Computed values

Task: estimate the r2SCAN+SOC result for RbSmSe2 (space group No. 166).
Answer: net magnetization 1.25 Bohr magnetons per atom

Task: estimate the r2SCAN-L result for Ba5Zn6 (space group No. 187).
Answer: DOS near E_F (about ±0.4 eV) 0.863 states/eV per atom

Task: estimate the PBEsol result for NpNi2Ge2 (space group No. 139) (remark: not the ground state).
Answer: calculated E_gap 0.00 eV

Task: estimate the r2SCAN result for Ir3PtCu4 (space group No. 12).
Answer: DOS near E_F (about ±0.4 eV) 1.064 states/eV per atom

Q: What does OFR2 give for Fe2Co2Pd4AsP3 (space group No. 42) (remark: doubtful: it includes the strain energy of another functional's geometry)?
A: The ΔE_mix vs. P-4m2 FeCoPd2P2 and P-4m2 FeCoPd2As2 is 1.509 meV per atom.

Q: What does r2SCAN+rVV10 give for SnSbAs2 (space group No. 160)?
A: The DOS near E_F (about ±0.4 eV) is 0.399 states/eV per atom.

Q: What does HSE06 give for pyrite-type SiN2?
A: The calculated largest gap near E_F is 6.769 eV and the calculated HOMO-LUMO gap is 6.769 eV.

Q: What does SG4 give for a CaMgCu(100) slab (space group No. 129) (8.5 Å film)?
A: The work function is 3.18 eV.

Q: What does r2SCAN give for substitutional Pb on the Sb site (Pb_Sb) in Hf2GeSb (space group No. 160) (1 in 13)?
A: The unit-cell parameter a is 3.909 angstrom, the cell parameter along the c axis is 20.05 angstrom, the mean dopant-site bond length (CN = 6) is 2.969 angstrom and the atomic volume change ΔΩ/Ω_0 is 0.234 %.

Q: What does HSE06@PBE give for an ultrathin sheet of Sn2PtS6 (space group No. 12) (1 layer)?
A: The calculated direct band gap is 2.792 eV.

Task: estimate the M06-SX result for a neutral Cd-on-Hg antisite (Cd_Hg) (site 1 of 2) in CdHg2ZnTe4 (space group No. 1) (32-atom cell).
Answer: calculated largest gap near E_F 1.079 eV and calculated HOMO-LUMO gap 1.079 eV

Q: What does HSE06 give for Sc2GeN (space group No. 194)?
A: The calculated E_gap is 0.00 eV.